First-principles data

Compound, Symmetry, Theory, Compression modulus [GPa]
monoclinic C3 Nb1 Ti5, "C2/m, #12", r2SCAN, 202
Y15MoAu16, Fm-3m, r2SCAN, 94
In4Te3, Pnnm, r2SCAN, 25
NaBi2FeO6, P21, r2SCAN+U, 118
LiSrB3S6, Cc, r2SCAN+rVV10, 29
ScGeTe4, Cmc21, r2SCAN+D4, 23
triclinic Cu3 O14 V4 Zn1, "P1, #1", r2SCAN+U, 73
Zr3Cu3O, Fd-3m, r2SCAN+rVV10, 160
cubic Cu2 Ti1 Zr3, "Fd-3m, #227", r2SCAN, 117
cubic Hf7 N8 Nb1, "Fm-3m, #225", r2SCAN, 284
orthorhombic Ba3 Ir1 O7 Ti1, "Cmcm, #63", r2SCAN, 134
hexagonal Al1 Dy1 Ga1, "P-6m2, #187", r2SCAN, 80
rhombohedral Mg6 Zn7, "R-3m, #166", r2SCAN, 63
orthorhombic Ni3 Ru1 V4 Zr4, "Amm2, #38", r2SCAN, 157
rhombohedral Cd2 Ge1 O4, "R-3, #148", r2SCAN, 40
monoclinic Ge11 Pd1 Ta18, "C2, #5", r2SCAN, 209